| crystal | system | functional | remark | result |
|---|---|---|---|---|
| SiCl2I* dissociation to SiClI* + Cl* on the CoSi2(110) surface exposing both Co and Si | - | rev-vdW-DF2 | - | Cl-Si distance in the transition state (breaking bond) 2.63 Å; magnitude of the transition state's imaginary frequency (rigid slab) 106 cm-1; net Bader charge on the adsorbate in the transition state -0.36 e; zero-point correction to the forward barrier -0.02 eV |
| the reaction Ru(tmm)(CO)3* → Ru(tmm)(CO)2* + CO* on Ru(0001) precovered with 7.5 CO per nm² | 1.59 nm² cell, tmm: trimethylenemethane | rev-vdW-DF2 | this method missed its lab check on clean surfaces' barriers; an earlier saddle may be higher | activation barrier from the adsorbed reactant 0.05 eV; energy of the transition state relative to the gas-phase reactant -2.66 eV |
| Si32P4O74 supercell representing PSG with Si/P = 8 | reaction P=O + HCl → P(Cl)-OH of one molecule with one P=O bond, at one 1.45 Å bond picked as typical, with the attacked P bonded to O at 1.45, O at 1.55, O at 1.55 and O at 1.59 Å, and the double bond's O to 1 P, at the transition state | r2SCAN+rVV10 | the glass is a bond-switching model | distance from the attacked P to the double bond's O 1.54 Å; distance from the attacked P to the molecule's Cl 2.30 Å; distance from the molecule's Cl to the transferred H 3.24 Å; distance from the double bond's O to the transferred H 0.98 Å |
| shorted capacitor of polar (Pca21) Hf0.5Zr0.5O2 (001) on Ti-ended TiN(111) and under RuAl(110) | 8 cation planes thick, ordered alloy, rock-salt TiN and CsCl-type RuAl strained to fit the film, abrupt single-domain model, polarization counted from cubic fluorite, polarized toward the top interface, planes counted from the interface that the polarization points away from | r2SCAN+rVV10 | not checked against measurements | density of states at the Fermi level in cation plane 1 0.19 per eV per cation; density of states at the Fermi level in cation plane 2 0.0084 per eV per cation; density of states at the Fermi level in cation plane 3 0.00087 per eV per cation; density of states at the Fermi level in cation plane 4 7e-05 per eV per cation; density of states at the Fermi level in cation plane 5 4.5e-05 per eV per cation; density of states at the Fermi level in cation plane 6 0.00052 per eV per cation |